{"compound": "V_O+H complex in a-InAlO with In:Al = 2:1", "method": "r2SCAN", "remark": "a learned potential made the glass; not checked against measurements; leaves out levels buried in the valence band; some of its traps are shallow in r2SCAN, and may ionise in a larger cell", "std. dev. over sites of the occupied defect KS level, charge -1 [eV]": 0.36}